Crystal	Symmetry	Theory	Real part of the dielectric constant at a wavelength of 633 nm	Imaginary part of the dielectric function at 633 nm
orthorhombic Ta6Nb5W intermetallic	Immm	DFT (r2SCAN)	-2.4	12
hexagonal CaZnPb intermetallic	P63/mmc	DFT (r2SCAN)	5.9	39